First-principles data

grain boundary diffusion of Si in bcc W along the Σ5(210)[001] symmetric tilt boundary was studied in PBEsol (remark: the same calculation in r2SCAN missed its lab check; may depend on the cell's width), where its segregation energy referenced to the solute's lowest-energy site in bulk W (negative values favor segregation) equals -2.06 eV.